Computed values

The (211) surface of B2 HfPt (Pm-3m) was studied in r2SCAN meta-GGA (remark: perhaps lowered by a distortion), where its surface energy per unit area equals 1.37 J/m^2. Within r2SCAN+rVV10, the Ir4Cd2B3 (001) surface (Imm2) is found to have a surface energy per unit area of 1.01 J/m^2. the BaInGeH (10-11) surface (P-3m1) was studied in r2SCAN+rVV10 (remark: perhaps lowered by a distortion), where its surface energy per unit area equals 0.91 J/m^2. the cubic YOF (110) surface (F-43m) was studied in r2SCAN meta-GGA, where its surface energy per unit area equals 1.10 J/m^2. Within DFT (PBE), the BaCaSi (001) surface (P4/nmm) is found to have a surface energy per unit area of 0.41 J/m^2. The (001) surface of Sc2Rh3Pb (P4/mmm) (another cut) was studied in r2SCAN+rVV10, where its surface energy per unit area equals 1.31 J/m^2. the Y2Hf5Be12 (0001) surface (R-3m) was studied in r2SCAN meta-GGA, where its surface energy per unit area equals 0.76 J/m^2. the BaCeN2 (10-11) surface (P6_3/mmc) was studied in r2SCAN+rVV10 (remark: perhaps lowered by a distortion), where its surface energy per unit area equals 1.01 J/m^2. Within r2SCAN+rVV10, the ordered Hg0.5Zn0.5Se0.5S0.5 (10-10) surface (P3m1) is found to have a surface energy per unit area of 0.40 J/m^2. the Sc2Au (001) surface (Pnma) was studied in r2SCAN meta-GGA, where its surface energy per unit area equals 1.51 J/m^2. Within r2SCAN meta-GGA, the Ca6AlSbO2 (110) surface (P4/mmm) is found to have a surface energy per unit area of 0.84 J/m^2. Within DFT (PBE), the (001) surface of CsLaOs4P4 (P4/mmm) (another cut) is found to have a surface energy per unit area of 0.47 J/m^2. The (010) surface of CdTeO4 (P21/c) was studied in r2SCAN+rVV10, where its surface energy per unit area equals 1.25 J/m^2. Within DFT (PBE), the (111) surface of Pa (Fm-3m) is found to have a surface energy per unit area of 1.61 J/m^2. Within r2SCAN meta-GGA, the AlB2-type NbB2 (10-11) surface is found to have a surface energy per unit area of 1.81 J/m^2. the BaNiGa (001) surface (Pnma) (nonmagnetic calculation) was studied in r2SCAN meta-GGA, where its surface energy per unit area equals 0.46 J/m^2. The (001) surface of Ba5Si3 (I4/mcm) was studied in DFT (PBE), where its surface energy per unit area equals 0.45 J/m^2. the NaCaPd2P2 (121) surface (Pmc2_1) was studied in r2SCAN meta-GGA, where its surface energy per unit area equals 0.92 J/m^2. the LuMoRu2 (331) surface (Fm-3m) was studied in r2SCAN+rVV10, where its surface energy per unit area equals 2.14 J/m^2. Within r2SCAN meta-GGA, the (0001) surface of La2SF4 (R-3m) is found to have a surface energy per unit area of 0.69 J/m^2. the CsBaPt4 (111) surface (F-43m) (terminated at a different atomic plane) was studied in DFT (PBE), where its surface energy per unit area equals 0.56 J/m^2. The (10-11) surface of BaAuAs (P63/mmc) was studied in r2SCAN+rVV10, where its surface energy per unit area equals 0.86 J/m^2. Within r2SCAN+rVV10, the Sr2ThC6 (021) surface (P-1) is found to have a surface energy per unit area of 0.75 J/m^2. Within r2SCAN+rVV10, the ThIrGe3 (201) surface (Cmmm) is found to have a surface energy per unit area of 1.56 J/m^2. Within r2SCAN+rVV10, the (11-20) surface of AuGaO2 (R-3m) is found to have a surface energy per unit area of 1.40 J/m^2. The (010) surface of LiMgPO4 (Cmcm) (another cut) was studied in r2SCAN meta-GGA, where its surface energy per unit area equals 2.44 J/m^2. The (100) surface of A15 Mo3Sn (Pm-3n) (another cut) was studied in r2SCAN meta-GGA, where its surface energy per unit area equals 2.31 J/m^2. the L21 ScCu2Al (100) surface was studied in r2SCAN+rVV10, where its surface energy per unit area equals 2.06 J/m^2. the SrPdO2 (001) surface (P4/mmm) (terminated at a different atomic plane) was studied in r2SCAN meta-GGA, where its surface energy per unit area equals 1.69 J/m^2. Within DFT (PBE), the YAgGe (20-21) surface (P-62m) is found to have a surface energy per unit area of 1.14 J/m^2. Within r2SCAN+rVV10, the Th2N3H (01-11) surface (P3m1) is found to have a surface energy per unit area of 0.91 J/m^2. the LuPtSn (100) surface (F-43m) was studied in r2SCAN+rVV10, where its surface energy per unit area equals 1.58 J/m^2.